Computed values

a-InGaZnO₄ model prepared by cooling at 270 K/ps, O atom (bonded to 1 Ga and 2 Zn; 2.77 Å from the defect) at an O vacancy (charge +2; the missing O was bonded to 1 In, 1 Ga and 1 Zn; nearest metals Zn at 2.0 Å, In at 2.3 Å, Ga at 2.5 Å, Zn at 3.1 Å and In at 3.3 Å) by r²SCAN (remark: such values missed their lab check; a learned potential made the glass) -> nuclear quadrupole coupling constant C_Q of ¹⁷O 4.66 MHz, asymmetry parameter η of the electric field gradient tensor 0.63
a-InGaZnO (In:Ga:Zn = 4:2:3), O atom (bonded to 1 In, 1 Ga and 2 Zn; to 1 In and 2 Zn without the defect; 3.22 Å from the defect) at an O vacancy holding two H (charge +2; as one H on metal and a hydroxyl; the missing O was bonded to 3 In and 1 Zn; nearest metals In at 2.0 Å, Zn at 2.1 Å, In at 2.3 Å, In at 2.7 Å and Ga at 3.1 Å) by r²SCAN (remark: such values missed their lab check; a learned potential made the glass) -> nuclear quadrupole coupling constant C_Q of ¹⁷O -1.09 MHz, asymmetry parameter η of the electric field gradient tensor 0.57
a-InGaZnO (In:Ga:Zn = 2:1:1), O atom (bonded to 2 Ga and 1 Zn; 3.00 Å from the defect) at an O vacancy (charge 0; the missing O was bonded to 2 In and 1 Ga; nearest metals Ga at 1.6 Å, In at 1.7 Å, In at 2.2 Å, Zn at 3.8 Å and In at 3.9 Å) by r²SCAN (remark: such values missed their lab check; a learned potential made the glass; the sign means little, as η is near 1) -> nuclear quadrupole coupling constant C_Q of ¹⁷O 4.74 MHz, asymmetry parameter η of the electric field gradient tensor 0.91
Ga₂O₃ with an amorphous structure, O atom (bonded to 3 Ga at 1.82 to 1.85 Å), sample 1, generated by quenching, no defect introduced by r²SCAN (remark: such values missed their lab check; a learned potential made the glass) -> nuclear quadrupole coupling constant C_Q of ¹⁷O 6.02 MHz, asymmetry parameter η of the electric field gradient tensor 0.02
a-InGaO (In:Ga = 1:1), O atom (bonded to 4 In; 3.32 Å from the defect) at interstitial H (charge +1; as a hydroxyl; nearest metals Ga at 2.5 Å, Ga at 2.7 Å, In at 2.7 Å, In at 2.7 Å and Ga at 2.8 Å) by LAK on r²SCAN geometries (remark: such values missed their lab check; a learned potential made the glass) -> nuclear quadrupole coupling constant C_Q of ¹⁷O 1.61 MHz
a-InGaZnO (In:Ga:Zn = 1:3:2), O atom (bonded to 3 Ga and 1 Zn; 3.37 Å from the defect) at an O vacancy holding two H (charge 0; as two H on metals; the missing O was bonded to 2 Ga and 1 Zn; nearest metals Ga at 1.7 Å, Zn at 2.0 Å, Ga at 2.0 Å, Ga at 3.1 Å and In at 3.4 Å) by HSE06 on r²SCAN geometries (remark: such values missed their lab check; a learned potential made the glass) -> nuclear quadrupole coupling constant C_Q of ¹⁷O -1.11 MHz
a-InGaZnO (In:Ga:Zn = 3:1:2), O atom (bonded to 3 In and 1 Zn at 1.93 to 2.36 Å), sample 7, generated by quenching, no defect introduced by LAK on r²SCAN geometries (remark: such values missed their lab check; a learned potential made the glass) -> nuclear quadrupole coupling constant C_Q of ¹⁷O 3.19 MHz
a-InGaZnO (In:Ga:Zn = 1:3:6), O atom (bonded to 2 Ga and 2 Zn at 1.88 to 2.05 Å), sample 4, generated by quenching, no defect introduced by LAK on r²SCAN geometries (remark: such values missed their lab check; a learned potential made the glass) -> nuclear quadrupole coupling constant C_Q of ¹⁷O 2.44 MHz
a-InZnO (In:Zn = 1:3), O atom (neighbours Zn at 1.90 Å (which has 4 O), Zn at 1.95 Å (3 O), Zn at 2.03 Å (5 O), Zn at 2.06 Å (5 O); 3.19 Å from the defect) at an O vacancy holding one H (charge -1; as H on metal; the missing O was bonded to 1 In and 3 Zn; nearest metals Zn at 1.9 Å, Zn at 2.0 Å, Zn at 2.1 Å, In at 2.1 Å and Zn at 3.0 Å) by HSE06 on r²SCAN geometries (remark: such values missed their lab check; a learned potential made the glass; it may ionize in a larger cell; metals trap two of the electrons, and in HSE06 such forms are almost never as stable as charge +1) -> nuclear quadrupole coupling constant C_Q of ¹⁷O -2.18 MHz, asymmetry parameter η of the electric field gradient tensor 0.23
In₂O₃ with an amorphous structure, O atom (bonded to 4 In at 2.12 to 2.24 Å), sample 3, generated by quenching, no defect introduced by r²SCAN with semicore states (remark: such values missed their lab check; a learned potential made the glass) -> nuclear quadrupole coupling constant C_Q of ¹⁷O 2.50 MHz
a-InGaO (In:Ga = 1:2), O atom (bonded to 2 In and 1 Ga at 1.87 to 2.05 Å), sample 1, generated by quenching, no defect introduced by HSE06 on r²SCAN geometries (remark: such values missed their lab check; a learned potential made the glass) -> nuclear quadrupole coupling constant C_Q of ¹⁷O 5.48 MHz
a-InGaZnO (In:Ga:Zn = 5:1:3), O atom (bonded to 2 In, 1 Ga and 1 Zn; 3.37 Å from the defect) at interstitial H (charge +1; as a hydroxyl; nearest metals In at 2.3 Å, In at 2.5 Å, In at 2.6 Å, Ga at 2.6 Å and In at 3.2 Å) by LAK on r²SCAN geometries (remark: such values missed their lab check; a learned potential made the glass) -> nuclear quadrupole coupling constant C_Q of ¹⁷O 3.86 MHz
amorphous In-Zn oxide (In:Zn = 1:5), O atom (bonded to 1 In and 3 Zn at 1.91 to 2.16 Å), defect-free, quenched sample 1 by r²SCAN with semicore states (remark: such values missed their lab check; a learned potential made the glass) -> nuclear quadrupole coupling constant C_Q of ¹⁷O 2.49 MHz
a-InGaZnO (In:Ga:Zn = 1:1:2), O atom (bonded to 1 In and 3 Zn; 2.70 Å from the defect) at an O vacancy (charge +2; the missing O was bonded to 2 In and 2 Zn; nearest metals Zn at 2.1 Å, In at 2.1 Å, In at 2.5 Å, Zn at 2.7 Å and Zn at 3.3 Å) by LAK on r²SCAN geometries (remark: such values missed their lab check; a learned potential made the glass) -> nuclear quadrupole coupling constant C_Q of ¹⁷O -1.88 MHz
amorphous In-Ga-Zn oxide (In:Ga:Zn = 3:1:1), O atom (bonded to 4 In; 3.88 Å from the defect) at interstitial H (charge -1; as a hydroxyl; nearest metals Zn at 2.5 Å, Ga at 2.5 Å, Zn at 2.5 Å, In at 2.6 Å and In at 2.8 Å) by LAK on r²SCAN geometries (remark: such values missed their lab check; a learned potential made the glass; it may ionize in a larger cell; metals trap two of the electrons, and in HSE06 such forms are almost never as stable as charge +1; includes a lasting rearrangement of the glass) -> nuclear quadrupole coupling constant C_Q of ¹⁷O 3.07 MHz
a-GaZnO (Ga:Zn = 1:2), O atom (bonded to 1 Ga and 2 Zn at 1.84 to 1.94 Å), sample 2, generated by quenching, no defect introduced by r²SCAN with semicore states (remark: such values missed their lab check; a learned potential made the glass) -> nuclear quadrupole coupling constant C_Q of ¹⁷O 5.93 MHz
a-GaZnO (Ga:Zn = 1:1), O atom (bonded to 1 Ga and 2 Zn at 1.83 to 1.97 Å), sample 2, generated by quenching, no defect introduced by HSE06 on r²SCAN geometries (remark: such values missed their lab check; a learned potential made the glass) -> nuclear quadrupole coupling constant C_Q of ¹⁷O 4.58 MHz
a-InZnO (In:Zn = 2:1), O atom (bonded to 2 In and 2 Zn at 1.98 to 2.19 Å), sample 2, generated by quenching, no defect introduced by r²SCAN with semicore states (remark: such values missed their lab check; a learned potential made the glass) -> nuclear quadrupole coupling constant C_Q of ¹⁷O 2.10 MHz
a-InGaZnO (In:Ga:Zn = 1:2:1), O atom (bonded to 1 In, 2 Ga and 1 Zn; 2.49 Å from the defect) at an O vacancy (charge 0; the missing O was bonded to 1 Ga and 3 Zn; nearest metals Zn at 1.5 Å, Zn at 1.6 Å, Zn at 1.6 Å, Ga at 2.7 Å and In at 3.5 Å) by r²SCAN (remark: such values missed their lab check; a learned potential made the glass; the sign means little, as η is near 1) -> nuclear quadrupole coupling constant C_Q of ¹⁷O -2.60 MHz, asymmetry parameter η of the electric field gradient tensor 0.93
a-InGaZnO (In:Ga:Zn = 2:2:1), O atom (bonded to 1 In and 2 Ga at 1.85 to 2.12 Å), sample 8, generated by quenching, no defect introduced by r²SCAN with semicore states (remark: such values missed their lab check; a learned potential made the glass) -> nuclear quadrupole coupling constant C_Q of ¹⁷O 6.32 MHz
amorphous In-Zn oxide (In:Zn = 1:2), O atom (bonded to 2 In and 2 Zn; 3.71 Å from the defect) at interstitial H (charge +1; as a hydroxyl; nearest metals Zn at 2.3 Å, In at 2.6 Å, In at 2.8 Å, In at 2.9 Å and Zn at 3.2 Å) by LAK on r²SCAN geometries (remark: such values missed their lab check; a learned potential made the glass) -> nuclear quadrupole coupling constant C_Q of ¹⁷O 2.84 MHz